MgHgSi2P4 (I-4) by LDA => calculated band gap 1.4 eV
SrCaO₂ (I4₁/amd), uniaxially strained by -3% along [110] by HSEsol => calculated smallest direct gap 4.881 eV
Zr2AlN (R-3m) by LDA => density of states within about 0.2 eV of the Fermi level 0.363 states/eV per atom, mean Fermi velocity 4.538 10⁵ m/s
MgHfN₂ (P3m1) by LDA => formation energy -1.7 eV/atom
Zn₂SiGeSe₆ (R3) by HSE06+D3(BJ) => formation energy -0.4 eV/atom
In3O4I (P4/mmm), on the lattice of Bi3O4I by OFR2 => density of states within about 0.2 eV of the Fermi level 0.115 states/eV per atom
BaSr₃Mg₂As₄ (Cm), uniaxially strained by -0.75% along [001] by HSE06 => calculated band gap 1.7 eV
KTlCu₄Nb₂S₈ (Pm) by r2SCAN => shortest distance from Nb to its first shell of neighbours 2.282 Å, longest distance from Nb to its first shell of neighbours 2.332 Å